When NaRb3H4 (Fmm2) is calculated with PET-MAD-S 1.6 (machine-learned potential), the formation energy is -0.20 eV/atom.